When the aqueous cleavage of the Ge-O bond of GeH(GeH3)2-OH (a cluster model of germanium) by HF with H3O⁺ (3 additional explicit water molecules, 1 M preassociated etchant, associative pathway) is calculated with ωB97M-V/SMD//B3LYP-D4 (remark: this method missed its lab check; rough, as its top isn't a saddle), the ΔG‡(25 °C, largest rise from reactants or any earlier minimum) is 10.1 kJ mol⁻¹ and the log10(k_Eyring/s⁻¹) per bond at 25 °C with 1 mol/L pre-associated etchant is 11.0.
We ran PBE0-D3(BJ)/SMD//B3LYP-D4 on the aqueous cleavage of the Si-O bond of Si((CH2)3NH2)(OH)2-OSiH3 (a cluster model of a low-k film or a silane's monolayer) by OH⁻ (3 further explicit waters, etchant at 1 mol/L, associative path) (remark: this method missed its lab check) and found that its ΔG‡(25 °C, largest rise from reactants or any earlier minimum) is 69.5 kJ mol⁻¹ and its log10(k_Eyring/s⁻¹) per bond at 25 °C with 1 mol/L etchant is 0.6.
We ran ωB97M-V/SMD//B3LYP-D4 on Si–O bond cleavage in the silicon oxynitride cluster model Si(NHSiH₃)(OSiH₃)(OH)-OSiH₃ by H₃PO₄ in aqueous solution (with 3 extra explicit water molecules and 1 M etchant, via an associative route) (remark: this method missed its lab check) and found that its ΔG‡(25 °C, largest rise from reactants or any earlier minimum) is 65.9 kJ mol⁻¹, its log10(k_Eyring/s⁻¹) per bond at 25 °C with 1 mol/L etchant is 1.3 and its log_10 of the per-bond second-order Eyring rate constant (M⁻¹ s⁻¹) at 25 °C in the dilute limit is 1.3.
When the aqueous cleavage of the Si-N bond of Si(NHSiH3)2(OH)-NHSiH3 (a cluster model of silicon nitride) by water (helped by NH4⁺) (3 further explicit waters, etchant at 1 mol/L, associative path) is calculated with ωB97M-V/C-PCM//B3LYP-D4 (remark: this method missed its lab check; ωB97M-V's Si-N barriers are far below those from measured etch rates), the ΔG‡(25 °C, largest rise from reactants or any earlier minimum) is 89.6 kJ mol⁻¹ and the log10(k_Eyring/s⁻¹) per bond at 25 °C with 1 mol/L etchant is -2.9.
When H₃O⁺-assisted hydrolysis of Si(CH₃)₂(NH₂)–NHSiH₃ (a cluster mimicking SiCN) at the Si–N bond in water (3 additional explicit water molecules, 1 M etchant, associative pathway, not the lowest path found) is calculated with PBE0-D3(BJ)/SMD//B3LYP-D4 (remark: this method missed its lab check; ωB97M-V's Si-N barriers are far below those from measured etch rates), the ΔG‡(25 °C, largest rise from reactants or any earlier minimum) is 66.1 kJ mol⁻¹.
We ran ωB97M-V/C-PCM//B3LYP-D4 on the H₃PO₄-assisted Ge-Si hydrolysis step in aqueous etching of SiGe (modeled by the Ge(SiH₃)(OH)₂-SiH₃ cluster) (3 added explicit waters, c(etchant) = 1 mol/L, direct no-adduct path instead of the lowest path located) (remark: this method missed its lab check; ωB97M-V's barriers for Ge and SiGe are far above those from measured etch rates) and found that its ΔG‡(25 °C, largest rise from reactants or any earlier minimum) is 195.5 kJ mol⁻¹.
When H₃O⁺-assisted hydrolysis of TaO(OH)₂–OTaO(OH)₂ (a cluster mimicking Ta₂O₅) at the Ta–O bond in water (hydrolysis reaction, 6 additional explicit waters, etchant concentration 1 mol/L) is calculated with ωB97M-V/SMD//B3LYP-D4 (remark: this method missed its lab check; the metal has fewer neighbors than in many solids, so may react far more easily than its film; the metal may hold too few waters; ωB97M-V's barriers on metals are below measured ones; forms with a further bridge, which can be much lower, were left out), the ΔG‡(25 °C, largest rise from reactants or any earlier minimum) is 104.3 kJ mol⁻¹ and the log10(k_Eyring/s⁻¹) per bond at 25 °C with 1 mol/L etchant is -5.5.
When the Ge–H bond-breaking reaction of GeH(SiH₃)(OH)–H, a cluster model for SiGe, with HF₂⁻(aq) (with 3 extra explicit water molecules and 1 M etchant, via an associative route) is calculated with r2SCAN-D4/SMD//B3LYP-D4 (remark: this method missed its lab check; ωB97M-V's barriers for Ge and SiGe are far above those from measured etch rates), the ΔG‡(25 °C, largest rise from reactants or any earlier minimum) is 97.5 kJ mol⁻¹ and the log10(k_Eyring/s⁻¹) per bond at 25 °C with 1 mol/L etchant is -4.3.
When the aqueous cleavage of the Ge-H bond of GeH(GeH3)2-H (a cluster model of germanium) by HF (6 further explicit waters, etchant at 1 mol/L, direct path with no adduct) is calculated with PBE0-D3(BJ)/SMD//B3LYP-D4 (remark: this method missed its lab check; ωB97M-V's barriers for Ge and SiGe are far above those from measured etch rates), the ΔG‡(25 °C, largest rise from reactants or any earlier minimum) is 134.3 kJ mol⁻¹ and the log10(k_Eyring/s⁻¹) per bond at 25 °C with 1 mol/L etchant is -10.7.
We ran PBE0-D3(BJ)/SMD//B3LYP-D4 on the Si-Ge bond-breaking step in wet etching of SiGe (modeled by the Si(GeH₃)₃-GeH₃ cluster) by liquid water (adduct-free direct route in pure H₂O, 3 explicit waters in addition to the reactants) (remark: this method missed its lab check; rough, as its top isn't a saddle; ωB97M-V's barriers for Ge and SiGe are far above those from measured etch rates) and found that its ΔG‡(25 °C, largest rise from reactants or any earlier minimum) is 144.9 kJ mol⁻¹ and its common logarithm of the transition-state theory (TST) rate per bond per second in pure water at 25 °C is -12.6.
We ran PBE0-D3(BJ)/SMD//B3LYP-D4 on Si-O bond breaking (Ga silicate cluster: Si(OH)₃-OGa(OH)₂(H₂O), attacking species: H2O, solvent: water) (pure water, 3 explicit water molecules added, via the associative pathway) (remark: this method missed its lab check; the metal has fewer neighbors than in many solids, so may react far more easily than its film; the metal may hold too few waters; forms with a further bridge, which can be much lower, were left out) and found that its ΔG‡(25 °C, largest rise from reactants or any earlier minimum) is 81.1 kJ mol⁻¹ and its common logarithm of the transition-state theory (TST) rate per bond per second in pure water at 25 °C is -1.4.
We ran ωB97M-V/SMD//B3LYP-D4 on the aqueous cleavage of the Si-Si bond of Si(OH)3-SiH3 (a cluster model of silicon) by H2F3⁻ (3 further explicit waters, etchant at 1 mol/L, associative path) (remark: this method missed its lab check) and found that its ΔG‡(25 °C, largest rise from reactants or any earlier minimum) is 50.9 kJ mol⁻¹, its log10(k_Eyring/s⁻¹) per bond at 25 °C with 1 mol/L etchant is 3.9 and its log_10 of the per-bond second-order Eyring rate constant (M⁻¹ s⁻¹) at 25 °C in the dilute limit is 3.9.